formula & space group & system & theory & remark & top optical phonon [cm⁻¹] \\
\hline
TaNbRh$_{2}$Pt$_{2}$Zn$_{2}$ & C222 & - & SevenNet-l3i5 (machine-learned potential) & without LO-TO splitting & 205 \\
Nb$_{4}$Mn & I4/m & +3% biaxial strain parallel to (001), zero out-of-plane strain & DFT-HSE06 & without LO-TO splitting & 223 \\
Cs$_{3}$KPt$_{2}$H$_{4}$ & P$\bar{4}$m2 & - & DFT-r2SCAN & without LO-TO splitting & 2013 \\
InGa$_{3}$P$_{2}$As$_{2}$ & P3m1 & under 1 GPa & DFT (LDA) & without LO-TO splitting & 376 \\